H2O oxidative addition at Rh(Me-amd)(CO)2 forming RhH(Me-amd)(OH)(CO)2 in the gas phase, Me-amd: N,N'-dimethylacetamidinate; transition-state theory with Eckart tunneling on ωB97M-V//ωB97X-D3(BJ) (remark: this method missed its lab check on rates; may be far slower at low pressure); log10 of the reaction efficiency k/k_coll at 100 °C in the high-pressure limit: -29.1; log10 of the reaction efficiency k/k_coll at 200 °C in the high-pressure limit: -24.0; log10 of the reaction efficiency k/k_coll at 300 °C in the high-pressure limit: -20.5; log10 of the reaction efficiency k/k_coll at 400 °C in the high-pressure limit: -18.1
homogeneous gas-phase protolytic reaction between W(CH3)5F and HF producing W(CH3)4F2 and CH4; transition-state theory with Eckart tunneling on ωB97M-V//ωB97X-D3(BJ) (remark: this method missed its lab check on rates); log10 of the reaction efficiency k/k_coll at 100 °C in the high-pressure limit: -7.8; log10 of the reaction efficiency k/k_coll at 200 °C in the high-pressure limit: -7.3; log10 of the reaction efficiency k/k_coll at 300 °C in the high-pressure limit: -6.9; log10 of the reaction efficiency k/k_coll at 400 °C in the high-pressure limit: -6.6
gas-phase protolytic ligand exchange between PtF6 and (CH3)2NNH2 forming Pt(CH3N(CH3)NH)F5 and HF; transition-state theory with Eckart tunneling on ωB97M-V//ωB97X-D3(BJ) (remark: this method missed its lab check on rates; in ωB97M-V at 300 °C it's limited by collisions, so only an upper bound; one step's saddle wasn't found in DFT; needs a change of spin, so may be far slower; overstated, as the saddle lies below the reactants; a path in another spin may be far faster; strong spin-orbit coupling is left out); log10 of the per-collision reaction probability for the singlet pathway at 100 °C in the high-pressure limit: 0.0; log10 of the per-collision reaction probability for the singlet pathway at 200 °C in the high-pressure limit: 0.0; log10 of the per-collision reaction probability for the singlet pathway at 300 °C in the high-pressure limit: 0.0; log10 of the per-collision reaction probability for the singlet pathway at 400 °C in the high-pressure limit: 0.0
ligand-exchange pathway from HfI4 + SiCl4 to HfClI3 + SiCl3I in the gas phase; transition-state theory with Eckart tunneling on ωB97M-V//ωB97X-D3(BJ) (remark: not checked against measurements); log10 of the reaction efficiency k/k_coll at 100 °C in the high-pressure limit: -20.0; log10 of the reaction efficiency k/k_coll at 200 °C in the high-pressure limit: -16.9; log10 of the reaction efficiency k/k_coll at 300 °C in the high-pressure limit: -14.8; log10 of the reaction efficiency k/k_coll at 400 °C in the high-pressure limit: -13.3
gas-phase chlorination of molybdenocene dihydride by TiCl4 to Cp2Mo(H)Cl, with TiHCl3 as coproduct; transition-state theory with Eckart tunneling on ωB97M-V//ωB97X-D3(BJ) (remark: not checked against measurements); log10 of the reaction efficiency k/k_coll at 100 °C in the high-pressure limit: -17.0; log10 of the reaction efficiency k/k_coll at 200 °C in the high-pressure limit: -14.7; log10 of the reaction efficiency k/k_coll at 300 °C in the high-pressure limit: -13.2; log10 of the reaction efficiency k/k_coll at 400 °C in the high-pressure limit: -12.1
homogeneous gas-phase protolytic reaction between SiF3I and HI producing SiF2I2 and HF; transition-state theory with Eckart tunneling on ωB97M-V//ωB97X-D3(BJ) (remark: this method missed its lab check on rates); log10 of the reaction efficiency k/k_coll at 100 °C in the high-pressure limit: -28.6; log10 of the reaction efficiency k/k_coll at 200 °C in the high-pressure limit: -23.3; log10 of the reaction efficiency k/k_coll at 300 °C in the high-pressure limit: -19.9; log10 of the reaction efficiency k/k_coll at 400 °C in the high-pressure limit: -17.5
ligand-exchange pathway from MoO2Cl2 + BBr3 to MoO2BrCl + BBr2Cl in the gas phase; transition-state theory with Eckart tunneling on ωB97M-V//ωB97X-D3(BJ) (remark: not checked against measurements); log10 of the reaction efficiency k/k_coll at 100 °C in the high-pressure limit: -10.1; log10 of the reaction efficiency k/k_coll at 200 °C in the high-pressure limit: -9.2; log10 of the reaction efficiency k/k_coll at 300 °C in the high-pressure limit: -8.6; log10 of the reaction efficiency k/k_coll at 400 °C in the high-pressure limit: -8.2
gas-phase protolytic ligand exchange between MoF5 and HN(CH3)2 forming Mo(N(CH3)2)F4 and HF; transition-state theory with Eckart tunneling on ωB97M-V//ωB97X-D3(BJ) (remark: this method missed its lab check on rates; overstated, as the saddle lies below the reactants); log10 of the reaction efficiency k/k_coll at 100 °C in the high-pressure limit: -4.2; log10 of the reaction efficiency k/k_coll at 200 °C in the high-pressure limit: -4.5; log10 of the reaction efficiency k/k_coll at 300 °C in the high-pressure limit: -4.7; log10 of the reaction efficiency k/k_coll at 400 °C in the high-pressure limit: -4.7
ligand-exchange pathway from Ti(CH3)I3 + Al(CH3)3 to Ti(CH3)2I2 + Al(CH3)2I in the gas phase; transition-state theory with Eckart tunneling on ωB97M-V//ωB97X-D3(BJ) (remark: not checked against measurements; a lower saddle may exist; overstated, as the saddle lies below the reactants); log10 of the reaction efficiency k/k_coll at 100 °C in the high-pressure limit: -5.3; log10 of the reaction efficiency k/k_coll at 200 °C in the high-pressure limit: -5.4; log10 of the reaction efficiency k/k_coll at 300 °C in the high-pressure limit: -5.4; log10 of the reaction efficiency k/k_coll at 400 °C in the high-pressure limit: -5.4
gas-phase protolysis TaH3Cp2 + CH3CH2OH → TaH3(CH3CH2O)Cp + CpH; transition-state theory with Eckart tunneling on ωB97M-V//ωB97X-D3(BJ) (remark: this method missed its lab check on rates; part of the path wasn't followed, so the barrier may be higher); log10 of the reaction efficiency k/k_coll at 100 °C in the high-pressure limit: -23.7; log10 of the reaction efficiency k/k_coll at 200 °C in the high-pressure limit: -19.9; log10 of the reaction efficiency k/k_coll at 300 °C in the high-pressure limit: -17.3; log10 of the reaction efficiency k/k_coll at 400 °C in the high-pressure limit: -15.5
gas-phase ligand exchange TaH3Cp2 + Al(CH3)3 → TaH3(CH3)Cp + Al(CH3)2Cp; transition-state theory with Eckart tunneling on ωB97M-V//ωB97X-D3(BJ) (remark: not checked against measurements); log10 of the reaction efficiency k/k_coll at 100 °C in the high-pressure limit: -29.0; log10 of the reaction efficiency k/k_coll at 200 °C in the high-pressure limit: -24.2; log10 of the reaction efficiency k/k_coll at 300 °C in the high-pressure limit: -21.1; log10 of the reaction efficiency k/k_coll at 400 °C in the high-pressure limit: -18.8
the gas-phase abstraction Ir(EtCp)(CO)2 + NH2 → Ir(cyclo[C(CHCH3)CHCHCHCH])(CO)2 + NH3; transition-state theory with Eckart tunneling on ωB97M-V//ωB97X-D3(BJ) (remark: not checked against measurements); log10 of the reaction efficiency k/k_coll at 100 °C in the high-pressure limit: -6.7; log10 of the reaction efficiency k/k_coll at 200 °C in the high-pressure limit: -6.3; log10 of the reaction efficiency k/k_coll at 300 °C in the high-pressure limit: -6.0; log10 of the reaction efficiency k/k_coll at 400 °C in the high-pressure limit: -5.7
homogeneous gas-phase silylation step GaF3 + SiHCl3 → Ga(SiCl3)F2 + HF; transition-state theory with Eckart tunneling on ωB97M-V//ωB97X-D3(BJ) (remark: not checked against measurements); log10 of the reaction efficiency k/k_coll at 100 °C in the high-pressure limit: -22.9; log10 of the reaction efficiency k/k_coll at 200 °C in the high-pressure limit: -19.1; log10 of the reaction efficiency k/k_coll at 300 °C in the high-pressure limit: -16.6; log10 of the reaction efficiency k/k_coll at 400 °C in the high-pressure limit: -14.8
gas-phase protolysis V(N(CH3)2)4 + N2H4 → V(N(CH3)2)3(NH2NH) + HN(CH3)2; transition-state theory with Eckart tunneling on ωB97M-V//ωB97X-D3(BJ) (remark: this method missed its lab check on rates; part of the path wasn't followed, so the barrier may be higher); log10 of the reaction efficiency k/k_coll at 100 °C in the high-pressure limit: -14.1; log10 of the reaction efficiency k/k_coll at 200 °C in the high-pressure limit: -12.3; log10 of the reaction efficiency k/k_coll at 300 °C in the high-pressure limit: -11.1; log10 of the reaction efficiency k/k_coll at 400 °C in the high-pressure limit: -10.2
the gas-phase protolysis Ti(N(CH3)2)2Cl2 + HI → Ti(N(CH3)2)Cl2I + HN(CH3)2; transition-state theory with Eckart tunneling on ωB97M-V//ωB97X-D3(BJ) (remark: this method missed its lab check on rates; overstated, as the saddle lies below the reactants); log10 of the reaction efficiency k/k_coll at 100 °C in the high-pressure limit: -3.0; log10 of the reaction efficiency k/k_coll at 200 °C in the high-pressure limit: -3.3; log10 of the reaction efficiency k/k_coll at 300 °C in the high-pressure limit: -3.4; log10 of the reaction efficiency k/k_coll at 400 °C in the high-pressure limit: -3.5
protolysis of Rh(EtCp)(CO)2 with CH3OH in the gas phase, yielding Rh(CH3O)(CO)2 + EtCpH, EtCpH: 1-ethylcyclopentadiene; transition-state theory with Eckart tunneling on ωB97M-V//ωB97X-D3(BJ) (remark: this method missed its lab check on rates); log10 of the reaction efficiency k/k_coll at 100 °C in the high-pressure limit: -23.9; log10 of the reaction efficiency k/k_coll at 200 °C in the high-pressure limit: -18.6; log10 of the reaction efficiency k/k_coll at 300 °C in the high-pressure limit: -15.4; log10 of the reaction efficiency k/k_coll at 400 °C in the high-pressure limit: -13.8
the gas-phase abstraction In(CH3)3 + CF3 → In(CH2)(CH3)2 + CHF3; transition-state theory with Eckart tunneling on ωB97M-V//ωB97X-D3(BJ); log10 of the reaction efficiency k/k_coll at 100 °C in the high-pressure limit: -8.6; log10 of the reaction efficiency k/k_coll at 200 °C in the high-pressure limit: -8.0; log10 of the reaction efficiency k/k_coll at 300 °C in the high-pressure limit: -7.6; log10 of the reaction efficiency k/k_coll at 400 °C in the high-pressure limit: -7.3
gas-phase oxidative addition TaHCp2 + H2O → TaH2Cp2(OH); transition-state theory with Eckart tunneling on ωB97M-V//ωB97X-D3(BJ) (remark: this method missed its lab check on rates; needs a change of spin, so may be far slower; may be far slower at low pressure; a path in another spin may be far faster; strong spin-orbit coupling is left out); log10 of the per-collision reaction probability for the singlet pathway at 100 °C in the high-pressure limit: -7.0; log10 of the per-collision reaction probability for the singlet pathway at 200 °C in the high-pressure limit: -6.6; log10 of the per-collision reaction probability for the singlet pathway at 300 °C in the high-pressure limit: -6.3; log10 of the per-collision reaction probability for the singlet pathway at 400 °C in the high-pressure limit: -6.1
gas-phase protolysis Cu(P(CH3)3)Cp + N2H4 → Cu(P(CH3)3)(NH2NH) + CpH; transition-state theory with Eckart tunneling on ωB97M-V//ωB97X-D3(BJ) (remark: this method missed its lab check on rates); log10 of the reaction efficiency k/k_coll at 100 °C in the high-pressure limit: -19.3; log10 of the reaction efficiency k/k_coll at 200 °C in the high-pressure limit: -16.4; log10 of the reaction efficiency k/k_coll at 300 °C in the high-pressure limit: -14.5; log10 of the reaction efficiency k/k_coll at 400 °C in the high-pressure limit: -13.1
homogeneous gas-phase protolytic reaction between Nb(OH)2Cl3 and H2O producing Nb(OH)3Cl2 and HCl; transition-state theory with Eckart tunneling on ωB97M-V//ωB97X-D3(BJ) (remark: this method missed its lab check on rates); log10 of the reaction efficiency k/k_coll at 100 °C in the high-pressure limit: -4.9; log10 of the reaction efficiency k/k_coll at 200 °C in the high-pressure limit: -4.8; log10 of the reaction efficiency k/k_coll at 300 °C in the high-pressure limit: -4.6; log10 of the reaction efficiency k/k_coll at 400 °C in the high-pressure limit: -4.5
homogeneous gas-phase protolytic reaction between SiHCl(OH)2 and H2O producing SiH(OH)3 and HCl; transition-state theory with Eckart tunneling on ωB97M-V//ωB97X-D3(BJ) (remark: this method missed its lab check on rates); log10 of the reaction efficiency k/k_coll at 100 °C in the high-pressure limit: -13.5; log10 of the reaction efficiency k/k_coll at 200 °C in the high-pressure limit: -11.8; log10 of the reaction efficiency k/k_coll at 300 °C in the high-pressure limit: -10.6; log10 of the reaction efficiency k/k_coll at 400 °C in the high-pressure limit: -9.8
ligand-exchange pathway from SiHCl2CH2CH3 + Zn(C2H5)2 to SiCl2(CH2CH3)2 + ZnH(C2H5) in the gas phase; transition-state theory with Eckart tunneling on ωB97M-V//ωB97X-D3(BJ) (remark: not checked against measurements); log10 of the reaction efficiency k/k_coll at 100 °C in the high-pressure limit: -22.7; log10 of the reaction efficiency k/k_coll at 200 °C in the high-pressure limit: -19.5; log10 of the reaction efficiency k/k_coll at 300 °C in the high-pressure limit: -17.3; log10 of the reaction efficiency k/k_coll at 400 °C in the high-pressure limit: -15.8
gas-phase ligand exchange Al(N(CH3)2)3 + Si2H6 → AlH(N(CH3)2)2 + CH3N(CH3)SiH2SiH3; transition-state theory with Eckart tunneling on ωB97M-V//ωB97X-D3(BJ) (remark: not checked against measurements); log10 of the reaction efficiency k/k_coll at 100 °C in the high-pressure limit: -8.2; log10 of the reaction efficiency k/k_coll at 200 °C in the high-pressure limit: -7.7; log10 of the reaction efficiency k/k_coll at 300 °C in the high-pressure limit: -7.4; log10 of the reaction efficiency k/k_coll at 400 °C in the high-pressure limit: -7.1
the gas-phase ligand exchange TaH2I3 + SiH4 → TaH3I2 + SiH3I; transition-state theory with Eckart tunneling on ωB97M-V//ωB97X-D3(BJ) (remark: not checked against measurements); log10 of the reaction efficiency k/k_coll at 100 °C in the high-pressure limit: -15.9; log10 of the reaction efficiency k/k_coll at 200 °C in the high-pressure limit: -13.5; log10 of the reaction efficiency k/k_coll at 300 °C in the high-pressure limit: -11.9; log10 of the reaction efficiency k/k_coll at 400 °C in the high-pressure limit: -10.7
the gas-phase protolysis Rh(EtCp)(cod) + N2H4 → Rh(NH2NH)(cod) + EtCpH, EtCpH: 1-ethylcyclopentadiene, cod: 1,5-cyclooctadiene; transition-state theory with Eckart tunneling on ωB97M-V//ωB97X-D3(BJ) (remark: this method missed its lab check on rates); log10 of the reaction efficiency k/k_coll at 100 °C in the high-pressure limit: -24.8; log10 of the reaction efficiency k/k_coll at 200 °C in the high-pressure limit: -20.7; log10 of the reaction efficiency k/k_coll at 300 °C in the high-pressure limit: -18.1; log10 of the reaction efficiency k/k_coll at 400 °C in the high-pressure limit: -16.2
ligand-exchange pathway from SiHCl3 + SiH4 to SiH2Cl2 + SiH3Cl in the gas phase; transition-state theory with Eckart tunneling on ωB97M-V//ωB97X-D3(BJ) (remark: not checked against measurements); log10 of the reaction efficiency k/k_coll at 100 °C in the high-pressure limit: -30.3; log10 of the reaction efficiency k/k_coll at 200 °C in the high-pressure limit: -24.6; log10 of the reaction efficiency k/k_coll at 300 °C in the high-pressure limit: -20.9; log10 of the reaction efficiency k/k_coll at 400 °C in the high-pressure limit: -18.3
gas-phase reaction MoCp2 + Si(OH)(OSiH3)3 → MoH(OSi(OSiH3)3)Cp2, second reactant: a molecular model of a lone silanol; surface modeled: silica; transition-state theory with Eckart tunneling on ωB97M-V//ωB97X-D3(BJ) (remark: not checked against measurements; needs a change of spin, so may be far slower; another path, which needs no crossing of spins, may set the rate); log10 of the per-collision reaction probability for the singlet pathway at 100 °C in the high-pressure limit: -11.5; log10 of the per-collision reaction probability for the singlet pathway at 200 °C in the high-pressure limit: -10.8; log10 of the per-collision reaction probability for the singlet pathway at 300 °C in the high-pressure limit: -10.3; log10 of the per-collision reaction probability for the singlet pathway at 400 °C in the high-pressure limit: -9.9
the gas-phase silylation Pt(acac)2 + SiH2Cl2 → Pt(SiHCl2)(acac) + Hacac, Hacac: acetylacetone (enol), acac: acetylacetonate; transition-state theory with Eckart tunneling on ωB97M-V//ωB97X-D3(BJ) (remark: not checked against measurements); log10 of the reaction efficiency k/k_coll at 100 °C in the high-pressure limit: -19.0; log10 of the reaction efficiency k/k_coll at 200 °C in the high-pressure limit: -16.0; log10 of the reaction efficiency k/k_coll at 300 °C in the high-pressure limit: -14.0; log10 of the reaction efficiency k/k_coll at 400 °C in the high-pressure limit: -12.6
the gas-phase ligand exchange Si(CH3)3(N(CH3)2) + GeH4 → SiH(CH3)2(N(CH3)2) + GeH3CH3; transition-state theory with Eckart tunneling on ωB97M-V//ωB97X-D3(BJ) (remark: not checked against measurements); log10 of the reaction efficiency k/k_coll at 100 °C in the high-pressure limit: -49.8; log10 of the reaction efficiency k/k_coll at 200 °C in the high-pressure limit: -40.3; log10 of the reaction efficiency k/k_coll at 300 °C in the high-pressure limit: -34.2; log10 of the reaction efficiency k/k_coll at 400 °C in the high-pressure limit: -29.8
gas-phase ligand exchange Ti(CH3)2Cp2 + BH3 → TiH(CH3)Cp2 + BH2CH3; transition-state theory with Eckart tunneling on ωB97M-V//ωB97X-D3(BJ) (remark: not checked against measurements; overstated, as the saddle lies below the reactants); log10 of the reaction efficiency k/k_coll at 100 °C in the high-pressure limit: -4.6; log10 of the reaction efficiency k/k_coll at 200 °C in the high-pressure limit: -4.6; log10 of the reaction efficiency k/k_coll at 300 °C in the high-pressure limit: -4.6; log10 of the reaction efficiency k/k_coll at 400 °C in the high-pressure limit: -4.6
ligand-exchange pathway from RuOF4 + SiH2I2 to RuOF3I + SiH2FI in the gas phase; transition-state theory with Eckart tunneling on ωB97M-V//ωB97X-D3(BJ) (remark: not checked against measurements); log10 of the reaction efficiency k/k_coll at 100 °C in the high-pressure limit: -9.1; log10 of the reaction efficiency k/k_coll at 200 °C in the high-pressure limit: -8.3; log10 of the reaction efficiency k/k_coll at 300 °C in the high-pressure limit: -7.8; log10 of the reaction efficiency k/k_coll at 400 °C in the high-pressure limit: -7.4
gas-phase protolysis Pt(CH3)2CpI + HI → Pt(CH3)CpI2 + CH4; transition-state theory with Eckart tunneling on ωB97M-V//ωB97X-D3(BJ) (remark: this method missed its lab check on rates); log10 of the reaction efficiency k/k_coll at 100 °C in the high-pressure limit: -20.0; log10 of the reaction efficiency k/k_coll at 200 °C in the high-pressure limit: -16.8; log10 of the reaction efficiency k/k_coll at 300 °C in the high-pressure limit: -14.6; log10 of the reaction efficiency k/k_coll at 400 °C in the high-pressure limit: -13.0